First-principles data

With B3LYP-D4/C-PCM, we obtain for the third transition state in the aqueous cleavage of the Si-O bond of Si(NH2)3-OSiH3 (a cluster model of silicon oxynitride) by H2F3⁻ (3 further explicit waters, etchant at 1 mol/L, associative path; at this point: Si-O forms and H transfer) a Si–O distance to the leaving group of 1.685 Å, an absolute value of the imaginary frequency of 74 cm-1, an incipient Si–O bond length of 2.644 Å and an angle between the forming bond and the leaving-group bond of 172 deg.